SevenNet-l3i5 (machine-learned potential) gives TiW2NbSi4 (Pmm2) a lowest optical phonon at the zone centre (negative if imaginary) of 69.93 cm⁻¹.